{"formula": "bare Si(100) in the p(2×2) buckled-dimer reconstruction", "case": "C atom (bonded to 3 H and B; one of 3 alike) of intact adsorbed BMe3, adsorbed at a surface density of 0.85 × 10¹⁴ per cm²", "xc": "r²SCAN ΔSCF on r²SCAN+rVV10 geometries", "remark": "not checked against measurements; at best metastable, as a reacted form is lower", "core-level C 1s binding-energy shift (relative to C bonded to 3 H and B in gaseous BMe3) [eV]": -2.26, "initial-state part of the C 1s shift (relative to C bonded to 3 H and B in gaseous BMe3) [eV]": -0.27, "final-state (screening) part of the C 1s shift (relative to C bonded to 3 H and B in gaseous BMe3) [eV]": -1.99}
{"formula": "amorphous Al2O3 with 7.2 OH per nm²", "case": "C atom (bonded to 3 H and C) of intact adsorbed RuCpEt(CO)2, coverage 0.90 per nm²", "xc": "PBEsol ΔSCF on r²SCAN+rVV10 geometries", "remark": "not checked against measurements; one small patch, and a learned potential made the glass; the surface is metastable, as it has a lower form", "core-level C 1s binding-energy shift (relative to C bonded to 3 H and C in gaseous RuCpEt(CO)2) [eV]": -0.36}
{"formula": "silanol-terminated SiO2 (α-cristobalite, (101) face) with 4.9 single ≡Si–OH sites per nm²", "case": "C atom (bonded to 3 H and C; 2.3 Å above the adsorbate-free surface's top heavy atom) of intact adsorbed InEt3, adsorbed at a surface density of 0.61 × 10¹⁴ per cm²", "xc": "HSE06 ΔSCF on r²SCAN+rVV10 geometries", "remark": "not checked against measurements", "core-level C 1s binding-energy shift (relative to C bonded to 3 H and C in gaseous InEt3) [eV]": -0.28}
{"formula": "pristine am-InGaZnO4 surface", "case": "C atom (bonded to 3 H and N; C-N 1.47 Å) of intact adsorbed (3-dimethylaminopropyl)dimethylindium, adsorbed at a surface density of 0.86 × 10¹⁴ per cm²", "xc": "HSE06 ΔSCF on r²SCAN+rVV10 geometries", "remark": "not checked against measurements; one small patch, and a learned potential made the glass; partly dissociated, with a bond stretched by over 18%; at best metastable, as a reacted form is lower", "core-level C 1s binding-energy shift (relative to C bonded to 3 H and N in gaseous InMe2(dmp)) [eV]": 1.29}
{"formula": "bare Ru(0001)", "case": "C atom (in C2H5S; bonded to 2 H, C and S) of the adsorbed product of the step EtSH → SEt* + H* (EtSH dissociates at a bond to H), coverage 0.99 per nm²", "xc": "r²SCAN ΔSCF on r²SCAN+rVV10 geometries", "remark": "not checked against measurements; the product may have lower forms", "core-level C 1s binding-energy shift (relative to C bonded to 2 H, C and S in gaseous EtSH, after adding the adsorbate-free surface's work function) [eV]": -1.56, "initial-state part of the C 1s shift (relative to C bonded to 2 H, C and S in gaseous EtSH, after adding the adsorbate-free surface's work function) [eV]": 1.30, "final-state (screening) part of the C 1s shift (relative to C bonded to 2 H, C and S in gaseous EtSH, after adding the adsorbate-free surface's work function) [eV]": -2.86}
{"formula": "amorphous HfO2 with 6.7 OH per nm²", "case": "C atom (bonded to H, 2 C and Hf; one of 5 alike) of intact adsorbed HfCp(NMe2)3, coverage 0.84 per nm²", "xc": "PBEsol ΔSCF on r²SCAN+rVV10 geometries", "remark": "not checked against measurements; one small patch, and a learned potential made the glass; at best metastable, as a reacted form is lower; a bond of the surface opens", "C 1s XPS chemical shift vs. C bonded to H, 2 C and Hf in the free HfCp(NMe2)3 molecule [eV]": -0.74}
{"formula": "pristine Mo(110)", "case": "C atom (in C6H6N; bonded to H and 2 C, and to 2 Mo of the surface; one of 2 alike) of the adsorbed product of the step aniline → NHPh* + H* (aniline dissociates at a bond to H), adsorbed at a surface density of 0.89 × 10¹⁴ per cm²", "xc": "RPBE ΔSCF on r²SCAN+rVV10 geometries", "remark": "not checked against measurements; the product may have lower forms", "C 1s core-level shift relative to C bonded to H and 2 C in gas-phase aniline (heavy-atom neighbors at 1.39 and 1.40 Å), with the work function of the adsorbate-free surface added [eV]": -0.75}
{"formula": "bare (0001) face of beta-Si3N4", "case": "C atom (in CH3; bonded to 3 H, and to Si of the surface; one of 3 alike) of reacted AlMe3 (split into Al (on N) and 3 × CH3 (on Si)), adsorbed at a surface density of 0.67 × 10¹⁴ per cm²", "xc": "HSE06 ΔSCF on r²SCAN+rVV10 geometries", "remark": "not checked against measurements; the surface is metastable, as it has a lower form; other products may be lower", "C 1s CLS (reference: C bonded to 3 H and Al in TMAl gas) [eV]": -0.04}